Calculated properties

Crystal	Space group	Functional	Total magnetic moment per atom [μB/atom]
orthorhombic platinum manganese (MnPt)	Pmma	AM05+SOC	0.00